Computed values

La3In4Ga (I4/mcm); optB88-vdW; density of states within about 0.4 eV of the Fermi level 0.728 states/eV per atom